DFT results

dihafnium selenide (Hf2Se) (P63/mmc) was studied in r2SCAN, where its volume per atom equals 20.9 Å³ per atom.